[LAK on r2SCAN geometries] amorphous In-Ga-Zn oxide (In:Ga:Zn = 2:1:3), O atom (neighbours Zn at 1.94 Å (which has 3 O), Zn at 1.97 Å (3 O), Zn at 2.01 Å (4 O), Zn at 2.06 Å (4 O); 3.24 Å from the defect) at an O vacancy (charge 0; the missing O was bonded to 2 In and 2 Zn; nearest metals In at 1.3 Å, Zn at 2.1 Å, In at 2.4 Å, Zn at 3.1 Å and Zn at 3.1 Å) (remark: such values missed their lab check; a learned potential made the glass): quadrupole coupling C_Q of ¹⁷O = -2.90 MHz, field-gradient asymmetry η = 0.28
[r2SCAN] amorphous In-Zn-O with In:Zn = 2:1, O atom (bonded to 3 In and 1 Zn at 2.05 to 2.18 Å), defect-free, quenched sample 8 (remark: such values missed their lab check; a learned potential made the glass): quadrupole coupling C_Q of ¹⁷O = -1.13 MHz, field-gradient asymmetry η = 0.71
[r2SCAN] a-InGaZnO (In:Ga:Zn = 1:4:1), O atom (bonded to 1 In and 2 Ga at 1.85 to 2.18 Å), defect-free, quenched sample 3 (remark: such values missed their lab check; a learned potential made the glass): quadrupole coupling C_Q of ¹⁷O = 6.34 MHz, field-gradient asymmetry η = 0.09
[r2SCAN] a-Ga2O3, O atom (bonded to 3 Ga; 2.65 Å from the defect) at an O vacancy holding two H (charge 0; as two H on metals; the missing O was bonded to 3 Ga; nearest metals Ga at 1.9 Å, Ga at 2.2 Å, Ga at 2.6 Å, Ga at 2.7 Å and Ga at 2.9 Å) (remark: such values missed their lab check; a learned potential made the glass): quadrupole coupling C_Q of ¹⁷O = 4.57 MHz, field-gradient asymmetry η = 0.20
[HSE06 on r2SCAN geometries] a-InGaZnO (In:Ga:Zn = 3:2:1), O atom (bonded to 1 In, 1 Ga and 1 Zn; 2.79 Å from the defect) at an O vacancy (charge 0; the missing O was bonded to 1 Ga and 3 Zn; nearest metals Zn at 1.6 Å, Ga at 1.7 Å, Zn at 2.3 Å, Zn at 2.5 Å and In at 3.2 Å) (remark: such values missed their lab check; a learned potential made the glass): quadrupole coupling C_Q of ¹⁷O = 4.16 MHz
[HSE06 on r2SCAN geometries] amorphous In-Ga-O with In:Ga = 1:2, O atom (bonded to 1 In and 2 Ga at 1.83 to 2.09 Å) (the 2nd highest in coupling of 3 such), defect-free, quenched sample 6 (remark: such values missed their lab check; a learned potential made the glass): quadrupole coupling C_Q of ¹⁷O = 5.74 MHz
[HSE06 on r2SCAN geometries] amorphous In-Ga-O with In:Ga = 1:1, O atom (bonded to 3 Ga; 3.79 Å from the defect) at two interstitial H from a split H2 (charge 0; as one H on metal and a hydroxyl; the metals nearest to either H are In at 1.8 Å, Ga at 2.3 Å, In at 2.7 Å, In at 2.7 Å and In at 2.8 Å) (remark: such values missed their lab check; a learned potential made the glass): quadrupole coupling C_Q of ¹⁷O = 6.34 MHz
[r2SCAN] amorphous In-Ga-Zn oxide (In:Ga:Zn = 2:3:1), O atom (bonded to 2 In and 1 Zn; 3.74 Å from the defect) at an O vacancy with one H 2.9 Å away (charge -1; as H on metal; the missing O was bonded to 1 In and 2 Ga; the metals nearest to the vacant site are Ga at 1.4 Å, Ga at 1.6 Å, In at 2.2 Å, Ga at 2.8 Å and Ga at 3.5 Å) (remark: such values missed their lab check; a learned potential made the glass; metals trap two of the electrons, and in HSE06 such forms are almost never as stable as charge +1): quadrupole coupling C_Q of ¹⁷O = 3.34 MHz, field-gradient asymmetry η = 0.40
[LAK on r2SCAN geometries] amorphous In-Zn oxide (In:Zn = 1:3), O atom (bonded to 1 In and 3 Zn; 2.93 Å from the defect) at an O vacancy (charge +2; the missing O was bonded to 1 In and 3 Zn; nearest metals Zn at 2.4 Å, In at 2.4 Å, Zn at 2.5 Å, Zn at 2.7 Å and Zn at 2.9 Å) (remark: such values missed their lab check; a learned potential made the glass): quadrupole coupling C_Q of ¹⁷O = -2.91 MHz
[HSE06 on r2SCAN geometries] amorphous In-Zn-O with In:Zn = 1:2, O atom (bonded to 2 In and 2 Zn; 3.40 Å from the defect) at interstitial H (charge -1; as a hydroxyl; nearest metals In at 2.4 Å, Zn at 2.5 Å, Zn at 2.5 Å, In at 2.6 Å and Zn at 3.4 Å) (remark: such values missed their lab check; a learned potential made the glass; it may ionize in a larger cell; metals trap two of the electrons, and in HSE06 such forms are almost never as stable as charge +1): quadrupole coupling C_Q of ¹⁷O = 2.36 MHz
[r2SCAN] amorphous In-Ga-Zn oxide (In:Ga:Zn = 1:1:2), O atom (bonded to 2 Ga and 1 Zn; 3.41 Å from the defect) at an O vacancy (charge +2; the missing O was bonded to 1 Ga and 2 Zn; nearest metals Zn at 2.4 Å, Zn at 2.5 Å, Ga at 3.0 Å, Zn at 3.1 Å and Ga at 3.3 Å) (remark: such values missed their lab check; a learned potential made the glass): quadrupole coupling C_Q of ¹⁷O = 5.15 MHz, field-gradient asymmetry η = 0.43
[r2SCAN] a-InGaZnO (In:Ga:Zn = 4:1:1), O atom (bonded to 3 In; to 3 In and 1 Zn without the defect; 2.77 Å from the defect) at two interstitial H from a split H2 (charge 0; as one H on metal and a hydroxyl; the metals nearest to either H are In at 1.8 Å, In at 2.6 Å, In at 2.6 Å, In at 2.6 Å and In at 2.7 Å) (remark: such values missed their lab check; a learned potential made the glass): quadrupole coupling C_Q of ¹⁷O = 4.95 MHz, field-gradient asymmetry η = 0.41
[LAK on r2SCAN geometries] a-InGaZnO (In:Ga:Zn = 2:1:1), O atom (bonded to 1 In and 2 Ga; to 1 In, 2 Ga and 1 Zn without the defect; 2.08 Å from the defect) at an O vacancy (charge 0; the missing O was bonded to 2 In, 1 Ga and 1 Zn; nearest metals Ga at 2.2 Å, Zn at 2.2 Å, In at 2.3 Å, In at 2.6 Å and In at 3.0 Å) (remark: such values missed their lab check; a learned potential made the glass; includes a lasting rearrangement of the glass): quadrupole coupling C_Q of ¹⁷O = 3.34 MHz
[HSE06 on r2SCAN geometries] amorphous Ga-Zn-O with Ga:Zn = 2:1, O atom (bonded to 2 Ga and 1 Zn; 3.07 Å from the defect) at an O vacancy (charge +2; the missing O was bonded to 2 Ga and 1 Zn; nearest metals Ga at 1.8 Å, Zn at 2.3 Å, Ga at 2.4 Å, Ga at 3.1 Å and Ga at 3.1 Å) (remark: such values missed their lab check; a learned potential made the glass): quadrupole coupling C_Q of ¹⁷O = 4.95 MHz
[r2SCAN] a-InGaZnO (In:Ga:Zn = 1:3:2), O atom (bonded to 1 In and 2 Ga; 3.02 Å from the defect) at an O vacancy (charge 0; the missing O was bonded to 2 In and 2 Zn; nearest metals Zn at 1.4 Å, In at 1.8 Å, Zn at 2.3 Å, In at 3.1 Å and Zn at 3.2 Å) (remark: such values missed their lab check; a learned potential made the glass): quadrupole coupling C_Q of ¹⁷O = 5.87 MHz, field-gradient asymmetry η = 0.10
[r2SCAN] a-InGaZnO (In:Ga:Zn = 2:1:2), O atom (bonded to 1 Ga and 3 Zn at 1.89 to 2.22 Å), defect-free, quenched sample 6 (remark: such values missed their lab check; a learned potential made the glass): quadrupole coupling C_Q of ¹⁷O = -2.02 MHz, field-gradient asymmetry η = 0.74